Simulation summary

Rh2HfAl (213) surface [I4/mmm, No. 139] | r2SCAN | work function φ 4.3 eV
HfSi [Cmcm], (001) surface | r2SCAN | E_surf 1.9 J/m²
TlNi3O6 [C2/m] | r2SCAN | ρ 6.77 g/cm³ | cohesive energy of the solid 4.27 eV per atom
Zr4O5N2 [I4cm, No. 108] | r²SCAN+rVV10 | rigidity modulus 117 GPa | Young's modulus 301 GPa
BaLaMgRuO6 [I-4] | HSE06 | calculated energy band gap 2.5 eV
CdGeAsP [I212121] | HSE06 | calculated minimum direct band gap 1.13 eV
BaSi4O9 [P321] | r2SCAN | rigidity modulus 74 GPa | Young's modulus 186 GPa
LuInO3 [Ibca] | r2SCAN | net spin moment 0.0 μB/atom
Nd3Ag4Sn4 [Immm], (011) surface, slab: large | r2SCAN | r²SCAN ΔE_ads(Cl) -1.91 eV
TaV2C (021) surface [Cmcm, No. 63] | r²SCAN+rVV10 | E_surf 3.2 J/m²
SrLaMnTaO6 [Pc, No. 7] | r²SCAN, by a search for non-collinear orders | total magnetization from a noncollinear calculation 0.00 μB per formula unit
MnZr8Ge7O32 [C2, No. 5] | HSE06 (remark: the magnetic order is undecided) | net spin moment 0.1 μB/atom